First-principles data

HfMgAs2 (R3m), (11-20) facet, 7.6 Å thick layer by DFT (r2SCAN) -> surface energy 0.9 J/m2
Al5Ni3PtIr (P4mm) by hybrid DFT (HSE06) -> density of states N(E) averaged over approximately EF ± 0.2 eV 0.272 states/eV per atom
BiGaPt2Hf2 (I-42d) by DFT-LDA -> electron band mass 0.69 m0
GaNi2Pt (I-4m2), neutral gallium-on-platinum antisite, 32-atom supercell by rev-vdW-DF2 -> density of states N(E) averaged over approximately EF ± 0.4 eV 0.978 states/eV per atom
TaLaN2O (Pmc21), calcium-for-lanthanum substitution (8-fold site), site fraction 1/8 by DFT (r2SCAN) -> unit-cell edge length a 8.118 angstrom, b-axis lattice constant 5.708 angstrom, lattice parameter c 5.702 angstrom, average bond length at the dopant site (8 nearest neighbors) 2.711 angstrom, atomic volume change ΔΩ/Ω0 -0.856 %
RbZnI3 (C2/m) by hybrid DFT (HSE06) -> smallest interatomic separation 2.581 angstrom
GaFe4Hf5 (P4/mmm), (101) facet, 9.2 Å thick layer by DFT (r2SCAN) (remark: doubtful) -> work function 3.8 eV
Fe2Pt3Al (Cmmm) by vdW-DF-C09 (remark: doubtful: it includes the strain energy of another functional's geometry) -> formation energy from the elements -0.5 eV per atom